Calculated properties

Crystal, Symmetry, System, Functional, Enthalpy of formation [eV atom⁻¹]
Al9Ba5H, P1, without spin polarization, r2SCAN meta-GGA, -0.26
HfO8P2Sn, C2/c, -, r2SCAN meta-GGA, -2.63
NOV, P4/nmm, -, r2SCAN+D4, -1.56
Ca2Zn, I4/mmm, -, r2SCAN meta-GGA, -0.17
ThPS, P4/nmm, -, r2SCAN meta-GGA, -1.76
BaIr2Pt2Th3, Pmmn, -, r2SCAN+rVV10, -1.04
CaCoSi, P4/nmm, -, DFT (PBE), -0.53
MgPtSi, Pnma, -, r2SCAN meta-GGA, -0.77
SrGa2, P6/mmm, -, r2SCAN meta-GGA, -0.60
Ca2Ge4Mg4Nd, Immm, -, r2SCAN meta-GGA, -0.61
SbTa3, Pm-3n, -, r2SCAN+rVV10, -0.19
CuKPRb, P21/m, -, r2SCAN+rVV10, -0.41
YBS3, Pna21, -, r2SCAN+rVV10, -1.45
AgBa2Pt, P21/m, -, r2SCAN meta-GGA, -0.58
RaSrO2, Fd-3m, -, r2SCAN meta-GGA, -2.70
K2NiF4-type CdCl4Rb2, -, -, r2SCAN+rVV10, -1.95
F6LiSb, R-3, -, r2SCAN+rVV10, -2.78
CaNaP2Pd2, Pmc21, -, r2SCAN meta-GGA, -0.81
AcB4NO6, Pmn21, -, r2SCAN meta-GGA, -2.60
B2C2Ca, I4/mcm, -, r2SCAN+rVV10, -0.44
Au4CsCu4, P4/mmm, -, DFT (PBE), 0.06
BrCs2F5Sn, I4mm, -, r2SCAN+rVV10, -2.75
LaPtSb, P63/mmc, -, r2SCAN meta-GGA, -1.33
bixbyite-type N2OZr2, Ibca, -, r2SCAN meta-GGA, -2.39
CaMo6S6Se2, R-3, -, r2SCAN meta-GGA, -0.95
ordered Na0.5Li0.5HfGe, P-4m2, -, DFT (PBE), -0.35
Ca3Cu2Si2, Immm, -, r2SCAN meta-GGA, -0.34
CN2Th3, Immm, -, DFT (PBE), -1.14
IrB2, Pmmn, -, r2SCAN+rVV10, -0.11
N2SrZr, R-3m, -, r2SCAN meta-GGA, -1.56
Ba3GeO5, I4/mcm, -, r2SCAN meta-GGA, -2.74
AcBO3, P21/m, -, r2SCAN meta-GGA, -3.35